DFT results

Calculations on a (100) film of BaCaZn (about 14 Å thick (on the ordered crystal's own axes), with Mg for the outermost Ca) with GGA-PBEsol yield a calculated electronic band gap of 0.0 eV.